DFT results

| compound | symmetry | system | theory | remark | result |
|---|---|---|---|---|---|
| rhombohedral graphite (C) | R-3m, rhombohedral | - | GFN1-xTB (tight binding) | - | elastic stiffness constant C44 1.07 GPa |
| Zr5C2P3 | R-3m, rhombohedral | - | PBEsol | - | mean density of states in a window of roughly ±0.2 eV centred on EF 0.268 states/eV per atom |
| Ni3Fe3O8 | Imm2, orthorhombic | -1.6% uniaxial strain along [001] | PBEsol | doubtful | distance from O to its farthest first-shell neighbor 1.972 Å; average lateral strain 0.652 % |
| β-LiAl | Fd-3m | - | LDA | - | softest optical mode frequency at q = 0 (negative if unstable) 284.8 cm^-1 |
| VSc2 | P-6m2, hexagonal | - | PW91 | - | volume per atom 20 Å^3/atom |
| Cu2In3Sn | Amm2 | - | SCAN | doubtful: it includes the strain energy of another functional's geometry | ΔHf 0.1 eV/atom |
| In4AuNi7 | P2/m, monoclinic | - | SevenNet-l3i5 (machine-learned potential) | - | volume per atom 15 Å^3/atom |
| ordered Zr0.5Hf0.5O2 | P-4m2, tetragonal | - | PBE | - | softest optical mode frequency at q = 0 (negative if unstable) 54.31 cm^-1; average electronic part of the relative permittivity 5.256 |